First-principles data

* CuAlSSe in R3m: HSE06 (remark: doubtful: the step to a band edge, which was taken from another method's bands, may not hold here) theoretical band gap 1.28 eV